Simulation summary

orthorhombic K2CoH7 (Imm2) (without spin polarization) was studied in r²SCAN, where its mass per unit volume equals 1.83 g cm⁻³ and its E_coh per atom equals 2.50 eV per atom.
B2 iron monosilicide was studied in r²SCAN, where its mass per unit volume equals 6.87 g cm⁻³, its energy above the convex hull of competing phases equals 6 meV atom⁻¹, its E_coh per atom equals 4.94 eV per atom and its electronic DOS g(EF) equals 0.13 per eV per atom. Measurements on FeSi (cubic, P213) find a density of 6.1 g/cm³ (298 K).
Within GGA-PBE, trigonal erbium oxyselenide (Er2O2Se) (P-3m1) is found to have a mass per unit volume of 8.72 g cm⁻³ and an energy above the convex hull of competing phases of -74 meV atom⁻¹.
Within r²SCAN, monoclinic Cs2K2OsO4 (C2/m) is found to have a mass per unit volume of 5.00 g cm⁻³ and an E_coh per atom of 3.92 eV per atom.